Computed values

compound & system & method & remark & sample-to-sample standard deviation of E_form at the most favourable site, charge state +2 [eV] \\
\hline
oxygen vacancy in amorphous mixed Ga–Zn oxide, metal ratio Ga:Zn = 1:5 & Fermi level at the conduction band minimum, against ½O2 & HSE06 (relaxed in HSE06) & a learned potential made the glass; not checked against measurements & 0.34 \\
oxygen vacancy in low-density amorphous InGaZnO4 (5.24 g/cm³) & Fermi level at the conduction band minimum, against ½O2 & HISS & a learned potential made the glass; not checked against measurements & 0.29 \\
V_O in amorphous In-Ga-Zn-O (In:Ga:Zn = 10:1:1 at. ratio) & Fermi level at the conduction band minimum, against ½O2 & DD-PBE0 & a learned potential made the glass; not checked against measurements & 0.15 \\